When a complex of zirconium-site niobium and zirconium-site scandium in m-ZrO$_{2}$ (charge -1, spin 1/2, about C1 symmetry, nucleus: Zr with 7 O at 2.04 to 2.29 Å, 3.41 Å from the atom with the most spin) is calculated with PBEsol on HSE06 geometries (remark: hardly checked against measurements for such a metal; the isotropic part is numerically unsure by about 3 MHz; the isotropic part lacks core polarization), the a$_{iso}$(⁹¹Zr) is -16.8 MHz.